DFT results

With r2SCAN, we obtain for a Ga atom (bonded to 4 O; 3.70 Å from the defect) at interstitial H (charge -1; as H on metal; nearest metals Ga at 1.7 Å, Zn at 1.8 Å, Ga at 3.1 Å, In at 3.4 Å and In at 3.5 Å) in low-density a-InGaZnO4 (ρ = 4.75 g/cm³) (remark: not checked against measurements; a learned potential made the glass; usually not the lowest form at this charge; without the cell's charged background, about 0.2 eV higher per unit of positive charge; with the core hole its sign may differ) a ΔEB(Ga 1s, initial state) with respect to the pristine-film Ga average of -0.50 eV and an initial-state Ga 1s core-level binding energy shift relative to the same atom in the defect-free structure of -0.20 eV.
Calculations on a Ga atom (bonded to 6 O; 3.88 Å from the defect) at an O vacancy (charge +2; the missing O was bonded to 2 Ga and 1 Zn; nearest metals Zn at 2.0 Å, Ga at 2.2 Å, Ga at 2.3 Å, Ga at 2.5 Å and Ga at 3.3 Å) in amorphous In-Ga-Zn-O (In:Ga:Zn = 2:1:1) with r2SCAN (remark: not checked against measurements; a learned potential made the glass; without the cell's charged background, about 0.2 eV higher per unit of positive charge; with the core hole its sign may differ) yield a ΔEB(Ga 1s, initial state) with respect to the pristine-film Ga average of 0.18 eV and an initial-state Ga 1s core-level binding energy shift relative to the same atom in the defect-free structure of 0.11 eV.
With r2SCAN, we obtain for a Ga atom (bonded to 5 O; 2.35 Å from the defect) at interstitial H (charge +1; as a hydroxyl; nearest metals Ga at 2.3 Å, Zn at 2.3 Å, Ga at 2.4 Å, Ga at 2.6 Å and Zn at 2.8 Å) in amorphous gallium zinc oxide with an atomic Ga:Zn ratio of 1:1 (remark: not checked against measurements; a learned potential made the glass; without the cell's charged background, about 0.2 eV higher per unit of positive charge; with the core hole its sign may differ) a ΔEB(Ga 1s, initial state) with respect to the pristine-film Ga average of 0.11 eV and an initial-state Ga 1s core-level binding energy shift relative to the same atom in the defect-free structure of 0.23 eV.
Calculations on a Ga atom (bonded to 4 O; to 5 O without the defect; 3.34 Å from the defect) at interstitial H (charge +1; as a hydroxyl; nearest metals In at 2.7 Å, Ga at 2.9 Å, In at 2.9 Å, Ga at 3.2 Å and Ga at 3.3 Å) in amorphous In-Ga-Zn-O (In:Ga:Zn = 1:2:1) with r2SCAN (remark: not checked against measurements; a learned potential made the glass; includes a lasting rearrangement of the glass; without the cell's charged background, about 0.2 eV higher per unit of positive charge; with the core hole its sign may differ) yield a ΔEB(Ga 1s, initial state) with respect to the pristine-film Ga average of -0.27 eV and an initial-state Ga 1s core-level binding energy shift relative to the same atom in the defect-free structure of -0.02 eV.
Calculations on a Ga atom (bonded to 4 O and 1 H; to 4 O without the defect; 1.66 Å from the defect) at an O vacancy holding one H (charge -1; as H on metal; the missing O was bonded to 3 Ga; nearest metals Ga at 1.7 Å, Ga at 1.8 Å, Ga at 2.5 Å, Ga at 3.0 Å and Ga at 3.7 Å) in am-Ga2O3 with r2SCAN (remark: not checked against measurements; a learned potential made the glass; metals trap two of the electrons, and in HSE06 such forms are almost never as stable as charge +1; without the cell's charged background, about 0.2 eV higher per unit of positive charge; with the core hole its sign may differ) yield a ΔEB(Ga 1s, initial state) with respect to the pristine-film Ga average of 0.24 eV and an initial-state Ga 1s core-level binding energy shift relative to the same atom in the defect-free structure of -0.01 eV.
With r2SCAN, we obtain for a Ga atom (with a share of the trapped electrons; neighbours O at 1.84, 1.89 and 1.92 Å; nearest metal In at 2.57 Å; 2.71 Å from the defect) at interstitial H (charge -1; as a hydroxyl; nearest metals In at 2.6 Å, Ga at 2.7 Å, In at 2.7 Å, In at 3.1 Å and Zn at 3.2 Å) in amorphous In-Ga-Zn-O (In:Ga:Zn = 10:1:1) (remark: not checked against measurements; a learned potential made the glass; metals trap two of the electrons, and in HSE06 such forms are almost never as stable as charge +1; includes a lasting rearrangement of the glass; without the cell's charged background, about 0.2 eV higher per unit of positive charge; with the core hole its sign may differ) a ΔEB(Ga 1s, initial state) with respect to the pristine-film Ga average of 0.25 eV and an initial-state Ga 1s core-level binding energy shift relative to the same atom in the defect-free structure of 0.40 eV.
With r2SCAN, we obtain for a Ga atom (bonded to 4 O; 3.78 Å from the defect) at interstitial H (charge -1; as H on metal; nearest metals Zn at 1.6 Å, In at 2.3 Å, In at 2.6 Å, Ga at 3.4 Å and In at 3.6 Å) in amorphous In-Ga-Zn oxide (In:Ga:Zn = 2:2:1) (remark: not checked against measurements; a learned potential made the glass; usually not the lowest form at this charge; without the cell's charged background, about 0.2 eV higher per unit of positive charge; with the core hole its sign may differ) a ΔEB(Ga 1s, initial state) with respect to the pristine-film Ga average of -0.04 eV and an initial-state Ga 1s core-level binding energy shift relative to the same atom in the defect-free structure of 0.03 eV.
Calculations on a Ga atom (bonded to 4 O; 3.23 Å from the defect) at an O vacancy (charge +2; the missing O was bonded to 4 In; nearest metals In at 2.0 Å, In at 2.2 Å, In at 2.5 Å, Ga at 3.2 Å and In at 3.5 Å) in amorphous indium gallium oxide with an atomic In:Ga ratio of 1:2 with r2SCAN (remark: not checked against measurements; a learned potential made the glass; includes a lasting rearrangement of the glass; without the cell's charged background, about 0.2 eV higher per unit of positive charge; with the core hole its sign may differ) yield a ΔEB(Ga 1s, initial state) with respect to the pristine-film Ga average of 0.44 eV and an initial-state Ga 1s core-level binding energy shift relative to the same atom in the defect-free structure of 0.29 eV.